Simulation summary

crystal  case  functional  remark  s contribution to the local spin moment in the PAW sphere [electrons]  p-projected spin density integrated over the atomic PAW sphere [electrons]  d spin density integrated over the atom's PAW sphere [electrons]
amorphous Ga-Zn oxide (Ga:Zn = 1:5)  Zn atom (neighbours O at 1.90, 1.95 and 2.00 Å; nearest metal Zn at 2.85 Å; 2.21 Å from the defect) at an O vacancy (charge +1; the missing O was bonded to 2 Ga and 1 Zn; nearest metals Ga at 1.6 Å, Ga at 1.9 Å, Zn at 2.2 Å, Zn at 3.0 Å and Zn at 3.4 Å)  LAK on r2SCAN geometries  a learned potential made the glass; the structure isn't a minimum in HSE06; this form is never the stable one in HSE06  -0.002  0.004  0.008